DFT results

DFT-PBEsol gives BaY2Zr (P-6m2) an average volume per atom of 31.9 A^3/atom.
MACE-MPA-0 (machine-learned potential) gives Ru3Ta (Pm-3m) a G_VRH of 117.6 GPa, a polycrystalline Young's modulus (Hill) of 306.4 GPa, an elastic stiffness c11 of 366.8 GPa, an elastic stiffness c12 of 205.7 GPa, an elastic stiffness c44 of 151.5 GPa and an isotropic Poisson ratio (VRH) of 0.303.
PET-OMAD-S (machine-learned potential) gives Ni2PAs (P-6m2) (+1% biaxial strain in the (0001) plane) a lowest ω_opt(Γ) (< 0 if imaginary) of 122.5 cm^-1.
DFT-PBE predicts that AlCu (R-3m) (-0.5% biaxial strain in the (10-10) plane) has a c-axis length of 24.85 Å, a mass density of 5.381 g/cc, a mean nearest-neighbor separation of 2.556 Å, a shortest Al–neighbor distance in the first coordination shell of 2.558 Å, a longest Al bond length in the first coordination shell of 2.833 Å and a strain component in the direction normal to (10-10) of 0.631 %. Experimentally, unstrained AlCu (body-centered orthorhombic) has a density of 5.13 g/cm³.